DFT results

Within mBEEF, a Rh dopant on an Al site in Ta3Al2C (P4_132) (on 1 of 8 sublattice sites) is found to have a substitution energy of -1.35 eV. Cd9Se3Te5S (P3) (distant pair) was studied in PET-OMAD-S (machine-learned potential), where its interaction energy of the pair (negative for attraction) equals -0.036 eV.